Computed values

Task: estimate the PET-OMAD-S (machine-learned potential) result for ordered Sn₀.₂₅Si₀.₂₅Ge₀.₅ [Pm] (uniaxial [001] strain of -2%).
Answer: volume 24.3 Å3/atom